Within DFT (PBEsol), BaCo2Sb2 (I4/mmm, No. 139) (with the lattice vectors of BaRh2Sb2) (remark: without LO-TO splitting) is found to have a top zone-centre optical mode of 233 1/cm.